First-principles data

a learned potential, on a structure that the potential relaxed and DFT didn't run on Cs3AlCH2Te2 [Pbca] finished: V_MLIP (MLIP-relaxed geometry, not DFT-relaxed) = 30.28 A^3/atom, energy of formation ΔEf from a machine-learned interatomic potential at the geometry optimized with that potential rather than DFT = -0.758 eV/atom, ML-potential decomposition energy (negative if stable, structure relaxed by the potential and not by DFT) = 52 meV atom⁻¹
a learned potential, on a structure that the potential relaxed and DFT didn't run on W3Re2Al2Si8Bi8 [P4/mmm] finished: V_MLIP (MLIP-relaxed geometry, not DFT-relaxed) = 20.28 A^3/atom, energy of formation ΔEf from a machine-learned interatomic potential at the geometry optimized with that potential rather than DFT = -0.143 eV/atom, ML-potential decomposition energy (negative if stable, structure relaxed by the potential and not by DFT) = 96 meV atom⁻¹
a learned potential, on a structure that the potential relaxed and DFT didn't run on Tl2Nb2O7 [I2_12_12_1] finished: V_MLIP (MLIP-relaxed geometry, not DFT-relaxed) = 13.56 A^3/atom, energy of formation ΔEf from a machine-learned interatomic potential at the geometry optimized with that potential rather than DFT = -2.115 eV/atom, ML-potential decomposition energy (negative if stable, structure relaxed by the potential and not by DFT) = 31 meV atom⁻¹
a learned potential, on a structure that the potential relaxed and DFT didn't run on PtZrO4 [Cmmm] finished: V_MLIP (MLIP-relaxed geometry, not DFT-relaxed) = 11.72 A^3/atom, energy of formation ΔEf from a machine-learned interatomic potential at the geometry optimized with that potential rather than DFT = -2.140 eV/atom, ML-potential decomposition energy (negative if stable, structure relaxed by the potential and not by DFT) = 59 meV atom⁻¹